Simulation summary

amorphous Si3N4 surface with 4.3 NH2 nm⁻² and 4.3 NH nm⁻², reaction Mo(CO)6 → Mo(CO)5* + CO, 1.16 nm² periodic slab model
functional: r2SCAN+rVV10
remark: one patch of a glass that a learned potential made; the slab has a lower form
dTS(Mo–N) of the bond formed in the reaction: 2.89 Å
dTS(Mo–C) of the bond cleaved in the reaction: 2.66 Å
lower bound on the saddle-point imaginary frequency: 131 1/cm
zero-point correction to the TS energy referenced to the separated reactants: -0.01 eV

bare Ru(0001) surface, reaction Mo(MeCp)(CO)2(NO) → Mo(MeCp)(CO)2* + NO* (Mo(MeCp)(CO)2(NO) = dicarbonyl(methylcyclopentadienyl)(nitrosyl)molybdenum), 1.01 nm² periodic slab model
functional: r2SCAN+rVV10
dTS(Mo–N) of the bond cleaved in the reaction: 2.64 Å
lower bound on the saddle-point imaginary frequency: 267 1/cm

bare W(110) surface, reaction Mo(NtBu)2(NMe2)2 → Mo(NtBu)(NMe2)2* + NtBu* (Mo(NtBu)2(NMe2)2 = bis(tert-butylimido)bis(dimethylamido)molybdenum), 1.48 nm² periodic slab model
functional: r2SCAN+rVV10
remark: other bonds change too; the saddle covers only part of the step
dTS(Mo–N) of the bond cleaved in the reaction: 3.57 Å
lower bound on the saddle-point imaginary frequency: 93 1/cm

bare Co(0001), reaction Mo(NMe2)4 → Mo(NMe2)3* + NMe2* (Mo(NMe2)4 = tetrakis(dimethylamido)molybdenum), 0.84 nm² cell
functional: r2SCAN+rVV10
remark: crowded by its periodic images
dTS(Mo–N) of the bond cleaved in the reaction: 3.28 Å
lower bound on the saddle-point imaginary frequency: 44 1/cm